DFT results

| formula | space group | case | method | remark | result |
|---|---|---|---|---|---|
| monoclinic Cu2HgGeTe2Se2 | C2, No. 5 | - | r2SCAN+rVV10 | without scattering by electrons | lattice contribution to the thermal conductivity along a at room temperature (Boltzmann transport, r2SCAN functional) 1.77 W m-1 K-1; lattice thermal cond. κ_latt ∥ b (T = 300 K, r2SCAN, Boltzmann eq.) 1.93 W m-1 K-1; c-axis lattice thermal conductivity at room temperature from the Boltzmann transport equation with r2SCAN 1.90 W m-1 K-1; isotopically pure average lattice thermal conductivity at room temperature (r2SCAN, BTE) 1.82 W m-1 K-1; largest eigenvalue of κ_lat (r2SCAN, phonon BTE, T = 300 K) 1.95 W m-1 K-1 |
| tetragonal AgCuCdSiTe4 | I-4, No. 82 | - | r2SCAN+rVV10 | - | net magnetization 0.00 Bohr magnetons per atom |
| tetragonal Zn4TeSe3 | I-42m, No. 121 | - | DFT-r2SCAN | - | formation energy -0.77 eV atom⁻¹ |
| monoclinic HgCd2Te3 | Cc, No. 9 | - | DFT-r2SCAN | - | net magnetization 0.00 Bohr magnetons per atom |
| monoclinic Co2GeAs | P21/c, No. 14 | - | DFT-PBEsol | - | modulus of rigidity (G) 101 GPa; Young's modulus (Y) 255 GPa |
| CaNiSn3 | Cmmm | (131) surface, no spin | DFT-r2SCAN | - | workfunction 3.98 eV |
| orthorhombic MgTi4N5 | Immm, No. 71 | - | DFT-r2SCAN | - | crystal density 4.99 g/cm^3; ΔE vs. competing phases 7 meV/atom; cohesive energy (E_coh) 6.24 eV atom⁻¹; density of states at the Fermi level 0.30 per eV per atom |
| tetragonal Sc4Pd3Cu | P4/mmm, No. 123 | - | DFT-r2SCAN | - | electrical resistivity due to phonon scattering at room temperature in the direction of highest conductivity, calculated with r²SCAN 13.00 μΩ·cm; ρ_max/ρ_min over crystal directions in r2SCAN 2.48; Ziman resistivity ρe-ph at T = 77 K (r²SCAN) 3.24 μΩ·cm; r2SCAN phonon-limited TCR at room temperature 0.349 % per K; r2SCAN Drude scattering time τ at room temperature 10.5 fs; r2SCAN plasma frequency 5.35 eV |
| B2 IrAl | - | - | Eliashberg theory (on r2SCAN's linear response, with PBEsol's spin-orbit correction) | - | Sommerfeld constant from r2SCAN with any spin-orbit coupling correction included 0.95 mJ/(mol K²); Tc (anisotropic Eliashberg, r2SCAN, any SOC correction included) 0.0 K; λep 0.10; superconducting critical temperature Tc from the isotropic Eliashberg equations 0.0 K; electron–phonon coupling constant times mean square phonon energy (r2SCAN, including any spin–orbit correction) 49 meV²; α²F-weighted log-average phonon energy from r2SCAN, including any correction for SOC 14.9 meV |
| Cs2SnF6 | P-3m1 | - | Boltzmann equation in r2SCAN | - | mean relative spectral width of the phonon modes at room temperature from Boltzmann transport theory at the r²SCAN level 8.01 % |
| rhombohedral CdAl4As4Se | R3m, No. 160 | - | DFT-HSE06 | - | largest principal value of the lattice thermal conductivity tensor at room temperature (HSE06, phonon BTE) 21.79 W m-1 K-1 |
| monoclinic Sc2GeO5 | P21/c, No. 14 | - | DFT-r2SCAN | - | crystal density 4.39 g/cm^3; ΔE vs. competing phases 44 meV/atom; cohesive energy (E_coh) 6.34 eV atom⁻¹ |
| tetragonal AgBe2GaS4 | I-42m, No. 121 | - | DFT-r2SCAN | - | B0 84 GPa |
| karrooite (MgTi2O5) | Cmcm | - | r2SCAN+rVV10 | - | net magnetization 0.00 Bohr magnetons per atom |
| orthorhombic Nd2Co5B4 | Fmmm, No. 69 | - | DFT-r2SCAN | - | crystal density 8.06 g/cm^3; ΔE vs. competing phases 42 meV/atom; density of states at the Fermi level 0.24 per eV per atom |
| Sc4SiN3 | P63/mmc | - | DFT-r2SCAN | - | spin polarization P of the electric current (P < 0 for minority spin) 0.00 %; ωp,min over all directions 1.57 eV; ħω_p (largest principal component) 3.96 eV; resistivity–MFP product 28.5 10⁻¹⁶ Ω m²; resistivity times electron mean free path along the axis where the product is smallest 20.8 10⁻¹⁶ Ω m²; resistivity × electron MFP, worst axis 108.1 10⁻¹⁶ Ω m² |
| triclinic ZnBiAs | P1, No. 1 | - | r2SCAN, with independent particles | - | film extinction coefficient at 193 nm 2.10; real part of the film's complex refractive index at 193 nm 0.89 |
| hexagonal Ca3CrS5 | P63/mcm, No. 193 | (10-10) surface plane | DFT-r2SCAN | - | workfunction 3.13 eV |
| orthorhombic ScNb3C4 | Cmmm, No. 65 | - | DFT-r2SCAN | - | minimum over directions of the phonon-limited resistivity ρ at room temperature (r2SCAN, with SOC correction if any) 26.60 μΩ·cm |
| cubic MgCr4S8 | F-43m, No. 216 | - | DFT-r2SCAN | - | net magnetization 0.77 Bohr magnetons per atom |
| triclinic SrLaTa2O3N3 | P1, No. 1 | - | DFT-r2SCAN | - | net magnetization 0.00 Bohr magnetons per atom |
| BiSiTe3 | P-31m | - | r2SCAN+rVV10 | - | formation energy -0.22 eV atom⁻¹ |
| orthorhombic Mn2Ir | Cmcm, No. 63 | - | DFT-r2SCAN | - | modulus of rigidity (G) 101 GPa; Young's modulus (Y) 250 GPa |
| monoclinic MgInF5 | C2/c, No. 15 | - | DFT-HSE06 | - | calculated E_gap 6.93 eV |
| tetragonal Ca2GaSnN | P4/mmm, No. 123 | - | DFT-HSE06 | - | net magnetization 0.00 Bohr magnetons per atom |
| rhombohedral GaC3NH12 | R3m, No. 160 | - | r2SCAN+rVV10 | - | formation energy -0.11 eV atom⁻¹ |
| Mn3Se2S4 | P3m1 | - | DFT-HSE06 | - | calculated E_gap 0.00 eV |
| hexagonal CaC6 | P63/mmc, No. 194 | - | DFT-r2SCAN | - | net magnetization 0.00 Bohr magnetons per atom |
| YMoO3 | Pnma | - | Boltzmann equation in r2SCAN+U | without scattering by spins | lattice thermal conductivity anisotropy κ_max/κ_min at room temperature (r2SCAN+U, BTE) 1.22; lowest directional κL at room temperature (r2SCAN+U, phonon BTE) 1.71 W m-1 K-1; directionally averaged κL at room temperature (BTE, r2SCAN+U) 1.95 W m-1 K-1; average lattice thermal conductivity at room temperature for a grain size of 50 nm (r2SCAN+U) 1.7 W m-1 K-1 |
| tetragonal Zn2SnGeP4 | I-4, No. 82 | - | Boltzmann equation in r2SCAN | - | relative coherence contribution to the lattice thermal conductivity at room temperature (BTE, r2SCAN) 0.24 %; ratio of maximum to minimum directional lattice thermal conductivity at room temperature from the Boltzmann transport equation with the r2SCAN functional 1.02; lowest principal lattice thermal conductivity at room temperature from the phonon Boltzmann equation with r2SCAN force constants 31.99 W m-1 K-1; mean relative phonon linewidth at room temperature (r2SCAN) 0.6 %; mean phonon thermal conductivity at room temperature calculated with the r2SCAN functional 32.48 W m-1 K-1 |
| orthorhombic HfTiIr | Imma, No. 74 | - | DFT-r2SCAN | - | crystal density 13.50 g/cm^3; ΔE vs. competing phases -31 meV/atom; cohesive energy (E_coh) 6.90 eV atom⁻¹; density of states at the Fermi level 0.67 per eV per atom |
| rhombohedral Mg3TeO6 | R-3, No. 148 | wavelength: 213, thickness: 1200, diameter: 40, bias: 3, gap: HSE06, bands: semilocal, electron mobility: 36 | AMSET (on r2SCAN's bands) | with an input set by hand | μp in the photodiode 3.8 cm²/(V s) |